DFT results

hexagonal Ni1 Pt1 Sn2 Zn3 (P6₃/mmc, no. 194), isolated Y impurity / r²SCAN (remark: it replaces Sn) / E_sol at the solubility limit: 1.08 eV / volume change: 6.3 Å³ per solute atom
perovskite SrIrO₃ (Pnma, no. 62), isolated Si impurity / r²SCAN (remark: it replaces Ir) / E_sol at the solubility limit: 2.27 eV / volume change: -11.7 Å³ per solute atom
orthorhombic Bi1 Pd1 Sr1 (Pnma, no. 62), isolated Ba impurity / r2SCAN+rVV10 (remark: it replaces Sr) / E_sol at the solubility limit: 0.18 eV / volume change: 7.0 Å³ per solute atom
orthorhombic Ge1 S2 Sc4 (Cmcm, no. 63), isolated Mn impurity / r²SCAN (remark: it replaces Ge) / E_sol at the solubility limit: 0.48 eV / volume change: 3.0 Å³ per solute atom / solute magnetic moment: 3.9 μB